| Crystal | Space group | Functional | Result |
|---|---|---|---|
| AgZn₂F₅ | #63 | HSE06 | theoretical energy band gap 3.4 eV |
| Sr5Ga5Si | P-6m2 | r²SCAN | abs. cross section per particle volume (small sphere in water, 400–700 nm) 16 μm²/μm³; abs. cross section per particle volume (small sphere in water, 700–1350 nm) 3.8 μm²/μm³ |
| P2S3 | P21/c | r²SCAN+rVV10 | closest P–S contact distance 2.12 Å |
| Rh₃Pt₄ | #71 | r²SCAN | shear modulus 99.7 GPa; Young's modulus of elasticity 262 GPa; Poisson ratio (ν) 0.31; ρ_calc 17.6 g/cm³; B 232 GPa; Ranganathan–Ostoja-Starzewski anisotropy index 0.42 |
| PdAuZn₂ | #225 | r²SCAN | palladium 4d occupation number per atom 9.6; Pd 4d-band center vs. EF (occupied states) -3.13 eV; gold 5d occupation number per atom 9.8; Au 5d-band center vs. EF (occupied states) -5.27 eV; zinc 3d occupation number per atom 10; Zn 3d-band center vs. EF (occupied states) -7.70 eV |
| C₈H₇BrO₄ | #14 | HSE06 | theoretical energy band gap 3.0 eV |
| Ti₂PdZn₃ | #69 | r²SCAN | principal component of the electric field gradient at the palladium site 8.23 ×10²¹ V/m²; ηQ(Pd) 0.06; unsigned quadrupole coupling constant (QCC) of Pd 131 MHz; highest-frequency Pd NQR line 39.4 MHz |
| La₂PtSe | #194 | r²SCAN+rVV10 | average volume per atom 28 Å3/atom |
| SrPdZn₂In | #44 | r²SCAN | C44 29.1 GPa; C55 24.8 GPa; C66 15.8 GPa |
| Co₂ZnGa | #139 | r²SCAN | R(450 nm) 47 %; R(550 nm) 53 %; R(633 nm) 54 %; R(650 nm) 54 % |
| NiAu₅Ga₄ | #12 | r²SCAN | ρ × λ (worst axis) 17.8 ×10⁻¹⁶ Ω m² |
| SrPt₂SnGe | #129 | r²SCAN | N(EF) 0.41 per eV per atom |
| C₈H₉N₃ | #14 | r²SCAN+rVV10 | closest H–N contact distance 1.01 Å; closest C–H contact distance 1.08 Å; closest C–N contact distance 1.32 Å |
| FeSiB | #12 | r²SCAN | shear modulus 156 GPa; Young's modulus of elasticity 376 GPa; Poisson ratio (ν) 0.21; ρ_calc 5.25 g/cm³; B 210 GPa; Ranganathan–Ostoja-Starzewski anisotropy index 0.66 |
| Y₈GaSn₂ | #12 | r²SCAN | tin 5s occupation number per atom 1.3; Sn 5s-band center vs. EF (occupied states) -7.74 eV; tin 5p occupation number per atom 3.2; Sn 5p-band center vs. EF (occupied states) -2.45 eV |
| Cs₂BeO₂ | #14 | r²SCAN | closest Be–O contact distance 1.50 Å; closest Cs–O contact distance 2.89 Å |